DFT results

Nb1 S1 Se1, sheet, biaxially strained in plane by +3% / PET-OMat-S (machine-learned potential) (remark: without LO-TO splitting) / highest-frequency Γ mode without LO–TO splitting: 324 cm-1
CdZnIn4O8 (F-43m) / PBEsol (remark: doubtful) / hole effective mass mh* harmonically averaged over directions: 3.624 mₑ
In6Se5S, sheet, +2% uniaxial strain along a shortest lattice vector, other dimensions held / r2SCAN+D3(BJ) / ionization potential: 6.24 eV
Ba2LaCu2TlO7 (Pmm2), -0.5% uniaxial strain along [001] / PBEsol / calculated band gap Eg: 0.00 eV
TaSnS3Se (P3m1) / PBE+D3(BJ) / theoretical density: 6.349 g cm⁻³ / mean nearest-neighbor separation: 2.560 Å / unit cell dimension a: 3.456 Å / unit-cell parameter c: 12.00 Å / avg. NN distance at the Sn site (6 neighbors): 2.641 Å
TiWAl4 (Amm2), -1% uniaxial strain along [001] / PBEsol / first-shell Ti bond distance (max.): 2.872 Å / average transverse strain: 0.368 %
In6TeSSe4, sheet, +0.8% uniaxial strain in its plane, at right angles to a shortest lattice vector / r2SCAN (remark: doubtful) / ionization potential: 6.07 eV
rhombohedral Pb1 Se3 Si1 (R3m, No. 160), +1.6% (0001) biaxial strain, out-of-plane dimension fixed / rev-vdW-DF2 / DOS near EF (about ±0.2 eV): 0.272 states/eV per atom / strain energy: 4.407 meV/atom / half-trace of the in-plane stress tensor (compression negative): 1.624 GPa
trigonal tantalum niobium carbide (TaNb2C3) (P-3m1, No. 164) / MACE-MPA-0 (machine-learned potential) / single-crystal elastic constant C44: 222.4 GPa / Hill-averaged Poisson ratio: 0.269 / aggregate compressional wave velocity VP: 7.837 km s⁻¹ / S-wave velocity of the polycrystalline material: 4.408 km s⁻¹ / elastic Debye temperature θD: 649.6 K
trigonal ordered In0.5Ga0.5P (P3m1, No. 156) / LDA / mean atomic volume: 22.3 Å^3/atom
rhombohedral ordered Sc0.75Ga0.25N (R-3m, No. 166) / PBEsol / calculated Eg (direct): 1.498 eV
MgGeO3 (R-3), on the lattice of MgSnO3 / PET-MAD-S 1.6+D3(BJ) (machine-learned potential) / bulk modulus B: 94 GPa; vs measured: MgGeO3 (ilmenite structure, R-3): bulk modulus = 187 GPa (isothermal, pressure derivative assumed 4, static compression)